Computed values

compound; case; method; remark; result
hydroxylated α-cristobalite SiO2(101) (single silanols, 4.9 OH/nm²); "band of the Si-O stretch of OH bonded to Si (mixed with the bend of OH bonded to Si; motion of the slab's own bonds; the lower in wavenumber of 2 such; 3 modes per cell) at the reacting site before the step Al-O-H* + HfCl4 → Al-O-HfCl3* + HCl (earlier: AlMe3 monomer binds at O-H and loses Me as CH4, then H2O replaces the grafted group's Me with OH, releasing CH4 (twice)), slab model with a cell area of 1.6 nm²"; r²SCAN+rVV10; -; "average length of the stretching bonds 1.631 Å; Cartesian force constant of the bonded pair projected onto the bond axis 26.1 eV/Å²; fraction of the band's vibrational character from the assigned motion 61 %"
adsorbed CO on the hydroxylated (001) surface of monoclinic ZrO2, with 7.5 bridging OH groups per nm²; associative (non-dissociative) adsorption at 0.93 nm⁻²; r²SCAN+rVV10; not checked against measurements; E_ad (negative values indicate attraction to the surface) -0.41 eV
non-crystalline InGaZnO4 formed by cooling at 270 kelvin per picosecond; "O atom (bonded to 1 In, 1 Ga and 2 Zn; 2.60 Å from the defect) at an O vacancy holding one H (charge -1; as H on metal; the missing O was bonded to 1 In, 1 Ga and 2 Zn; nearest metals Ga at 1.7 Å, Zn at 1.9 Å, In at 2.1 Å, Zn at 2.2 Å and Zn at 3.4 Å)"; r2SCAN meta-GGA; "such values missed their lab check; a learned potential made the glass; metals trap two of the electrons, and in HSE06 such forms are almost never as stable as charge +1"; "¹⁷O C_Q 2.32 MHz; η (EFG) 0.89"
HfCp(NMe2)3 adsorbed on bare GaAs(110); associative (non-dissociative) adsorption at 0.74 nm⁻²; rev-vdW-DF2//r²SCAN+rVV10; the same calculation in r2SCAN+rVV10 missed its lab check; E_ad (negative values indicate attraction to the surface) -1.04 eV
gas-phase dissociative electron attachment e⁻ + ScEt2(NH2) → ScEt2 + NH2⁻; -; r²SCAN-D4//ωB97X-D3(BJ); not checked against measurements; reaction threshold energy from thermochemistry at 0 K 3.81 eV
In-Ga-Zn oxide (amorphous, 10:1:1 metal atomic ratio); "O atom (bonded to 1 In, 1 Ga and 1 Zn; 1.82 Å from the defect) at an O vacancy (charge +2; the missing O was bonded to 3 In and 1 Ga; nearest metals Ga at 2.0 Å, In at 2.3 Å, In at 2.4 Å, In at 2.9 Å and In at 3.5 Å)"; LAK on r²SCAN geometries; "such values missed their lab check; a learned potential made the glass; includes a lasting rearrangement of the glass"; ¹⁷O C_Q 3.87 MHz
Mo on W's site in free-standing monolayer WSe2 (2H) under 2% biaxial tension; -; dielectric-dependent range-separated hybrid r²SCAN; -; "stable charge state at midgap Fermi level 0.00 e; exclusively stable charge state 0.00 e"
lone Ti ad-atom on Mg(0001); -; transition-state theory on r²SCAN+rVV10; "this method missed its lab check on barriers; only a scale, as the barrier is under 3 kT"; "hopping rate per path in the easiest direction at 25 °C 2.3e+11 s⁻¹; hopping rate per path in the easiest direction at 100 °C 3.6e+11 s⁻¹; hopping rate per path in the easiest direction at 250 °C 5.9e+11 s⁻¹; hopping rate per path in the easiest direction at 400 °C 7.8e+11 s⁻¹"